* amorphous InGaZnO₄ with a low mass density of 5.53 g cm⁻³, O vacancy holding one H (charge 0; as H on metal; the missing O was bonded to 4 In; nearest metals In at 2.1 Å, In at 2.2 Å, In at 2.6 Å, In at 2.7 Å and Ga at 3.6 Å): HSE06 on r2SCAN geometries (remark: not checked against measurements; a learned potential made the glass; this form is never the stable one in HSE06) RMS field spread σ_B of the whole In, Ga and H EPR hyperfine pattern about its center of gravity 302.3 mT, rms EPR linewidth ΔB_rms (whole pattern, In, Ga and H hyperfine structure, top-contributing nucleus left out) 66.7 mT, spin-density participation ratio normalised to a cell of about 170 atoms 0.038